1,3-dimethylimidazol-2-ylidene adsorbed on Ru(0001), with a full layer of H in fcc hollows, associative (non-dissociative) adsorption at 0.99 nm⁻²; r2SCAN+rVV10 (remark: at best metastable, as a reacted form is lower in r2SCAN+rVV10); length of the shortest adsorbate-to-surface C-Ru bond 2.06 Å; largest C-N bond length change upon adsorption 0.014 Å